Within r²SCAN+rVV10 on rescaled r²SCAN geometries, Cl trapped at a vacancy of B in ZrB2 [P6/mmm] (Cl next to 3 B and 6 Zr) (remark: not checked against measurements) is found to have a vacancy trapping energy of interstitial chlorine neglecting zero-point energy (positive when trapping is favorable) of 6.48 eV and an Eb(Cl–vacancy) for interstitial Cl (positive = bound, incl. r²SCAN ZPE) of 6.54 eV.